First-principles data

Crystal  Space group  System  Method  Remark  ²⁹Si Fermi contact term [MHz]  Axial component b of the ²⁹Si hyperfine tensor (A∥ = a + 2b) [MHz]
c-Si  -  substitutional Bi adjacent to substitutional Zn, charge 0, spin 1/2, about Cs symmetry, nucleus: Si with 1 Zn at 2.33 Å and 3 Si at 2.33 to 2.35 Å, 4.03 Å from the atom with the most spin, mean of 2 alike  DFT-HSE06  probably depends on the cell's size; rough, as it's sensitive to the k-mesh; the isotropic part lacks core polarization  -7.48  -5.75
3C-SiC  F-43m  Au on Si's site, 3C polytype, charge -1, spin 1, about C3v symmetry, nucleus: Si with 4 C at 1.82 to 1.90 Å, 3.06 Å from the atom with the most spin, mean of 3 alike  DD-PBE0 on HSE06 geometries  the ground state is unsure; the isotropic part lacks core polarization  -5.84  -0.49
β-Si3N4  P63/m  C on Si's site next to Ti on Si's site, charge -1, spin 1/2, about Cs symmetry, nucleus: Si with 4 N at 1.71 to 1.73 Å, 3.15 Å from the atom with the most spin  PBEsol on HSE06 geometries  the isotropic part lacks core polarization  -36.2  -2.48